Computed values

Compound  System  Theory  Remark  Enthalpy change from the free reactants at 298 K [kJ/mol]
product complex of the gas-phase protolysis Rh(CH2CHCHCH2)Cp + CH3CH2OH → Rh(CH2CHCHCH2)(CH3CH2O) + CpH  spin-zero state  PBE0-D3(BJ)//ωB97X-D3(BJ)  not checked against measurements  93.8